DFT-r2SCAN gives SrCa2Cd in P4mm an energy of formation of -0.18 eV/atom.
DFT-PBEsol gives Sn₂SrCs₂Se₂S₂ in C2/m, monoclinic an energy of formation of -1.13 eV/atom.